When a substitutional Zr impurity at the Nb site (ZrNb) in 1T-niobium ditelluride (substituted fraction x = 1/9) is calculated with r2SCAN+D3(BJ), the lattice constant a is 3.715 Å, the lattice constant c is 6.803 Å, the mean distance from the doped site to its 6 nearest neighbours is 2.845 Å and the change in volume per atom is 0.775 %.
When CaFe2BiO6 [R3] is calculated with DFT-PBEsol (remark: doubtful), the bulk modulus is 146 GPa.
When tetragonal Cu2Sr2OSeF2 [P4mm, no. 99] is calculated with AM05 (remark: doubtful), the hole mass (harmonic mean over directions) is 0.739 m_e.
We ran HSE03 on Zr2WSi2 [P4/mbm] and found that its volume is 16.9 Å³ per atom.
When a (010) slab of orthorhombic AgPtY [Cmcm, no. 63] (d_slab = 4.8 Å) is calculated with rev-vdW-DF2, the work function is 2.91 eV.
We ran DFT-HSE06 on a substitutional Pd impurity at the Ag site (PdAg) in hexagonal AlAg2Ba [P6_3/mmc, no. 194] (substituted fraction x = 1/16) and found that its density of states within about 0.4 eV of the Fermi level is 0.466 states/eV per atom.
We ran PBEsol+DMFT on a (010) slab of orthorhombic CuAgCs2O4 [Amm2, no. 38] (d_slab = 7.8 Å) and found that its largest lasting moment of a d shell in the paramagnet is 0.022 μB and its largest instantaneous moment of a d shell is 0.828 μB.
We ran MS-PBEl on triclinic Cu5Pt4Co [P-1, no. 2] and found that its density of states within about 0.2 eV of the Fermi level is 0.639 states/eV per atom, its spin polarisation near the Fermi level is -21.77 % and its largest spin moment on one atom is 2.180 μB.
We ran r2SCAN+SOC on a (101) slab of tetragonal CuSr2 [I4/mcm, no. 140] (d_slab = 10.3 Å) and found that its density of states within about 0.2 eV of the Fermi level is 0.826 states/eV per atom.
We ran DFT-PBEsol on a (100)-oriented film of SnHfSc (thickness ≈ 8 Å, indexed as {110} in the underlying tetragonal cell, Zr substituted for the outermost Sc) and found that its density of states within about 0.2 eV of the Fermi level is 1.137 states/eV per atom.
We ran LAK on orthorhombic PdPtMg2 [Cmmm, no. 65] and found that its density of states within about 0.4 eV of the Fermi level is 0.222 states/eV per atom.
We ran DFT-r2SCAN on a substitutional Cl impurity at the Te site (ClTe) (site 3 of 3) in orthorhombic Pb6SeTe5 [Pmmm, no. 47] (substituted fraction x = 1/10) and found that its lattice constant a is 4.595 Å, its lattice constant b is 6.467 Å, its lattice constant c is 13.66 Å, its mean distance from the doped site to its 6 nearest neighbours is 3.308 Å and its change in volume per atom is -0.495 %.
We ran r2SCAN+D3(BJ) on an atomically thin sheet of α-tin monoxide [P4/nmm, no. 129] (2 layers thick) and found that its mean distance to the nearest neighbour is 2.222 Å, its height between the outermost atoms is 7.197 Å and its mean spacing of the layers is 4.860 Å.
We ran DFT-r2SCAN on hexagonal Ga3RhCa3Ge2 [P-62m, no. 189] and found that its lattice constant a is 6.900 Å, its lattice constant c is 4.366 Å, its density is 5.328 g/cm³, its mean distance to the nearest neighbour is 2.769 Å and its shortest distance between two atoms is 2.696 Å.
We ran DFT-PBEsol on a neutral I vacancy (VI) (2-fold site) in rhombohedral Zr6CI12 [R-3, no. 148] (38 atoms/cell) and found that its net spin moment of the cell is 1 μB and its largest spin moment on one atom is 0.198 μB.
When a (100) slab of orthorhombic AuCaSr2 [Pnma, no. 62] (d_slab = 11.9 Å) is calculated with DFT-HSE06, the density of states within about 0.2 eV of the Fermi level is 0.709 states/eV per atom.
We ran DFT-HSE06 on a (100) slab of tetragonal ordered Mg0.2Hg0.4Zn0.4Se [I-4m2, no. 119] (d_slab = 8.3 Å) and found that its calculated smallest direct gap is 1.978 eV.
When monoclinic Mn2VZrHf2Si4 [Cm, no. 8] is calculated with DFT-PBEsol, the bulk modulus is 172 GPa.
We ran DFT-r2SCAN on a (010) slab of monoclinic Nb6Ti2Zr [C2/m, no. 12] (d_slab = 4.6 Å) and found that its mean distance to the nearest neighbour is 2.626 Å, its distance between the film's outermost nuclei is 2.637 Å and its shortest distance between two atoms is 2.551 Å.
When a neutral Li interstitial defect (Li_{i}) in trigonal Sn3ZrS7Se [P3m1, no. 156] (36 atoms/cell) is calculated with optB88-vdW (remark: doubtful), the calculated widest gap near the Fermi level is 0.709 eV.
When a substitutional W impurity at the Mn site (WMn) in cubic GaFeMnCr [F-43m, no. 216] (substituted fraction x = 1/8) is calculated with DFT-r2SCAN (remark: doubtful: it includes the strain energy of another functional's geometry), the substitution energy is 1.20 eV.
We ran DFT-HSE06 on a substitutional Sn impurity at the Ge site (SnGe) (4-fold site) in orthorhombic GaCo4Y2Ge3 [C222, no. 21] (substituted fraction x = 1/9) and found that its substitution energy is 0.69 eV.
We ran EV93 on a (100) slab of tetragonal In4CuPd [I422, no. 97] (d_slab = 9.9 Å) and found that its work function is 3.28 eV.
When a neutral Sr vacancy (VSr) in tetragonal InSrBa2 [P4mm, no. 99] (32 atoms/cell) is calculated with DFT-PBEsol, the density of states within about 0.4 eV of the Fermi level is 1.211 states/eV per atom.